1L-WS$_{2}$ on polar 1L-CuInP$_{2}$S$_{6}$ (2×2 stacked on 1×1, lattice mismatch accommodated by straining the polar layer, when its dipole moment, initially directed away from WS$_{2}$, is reversed) was studied in HSE06 on r2SCAN+rVV10 geometries (remark: not checked against measurements), where its change in the conduction band offset (WS2's edge minus the polar layer's) equals -0.539 eV and its change in the mean electrostatic potential at WS2's atoms relative to the polar layer's equals 0.504 V.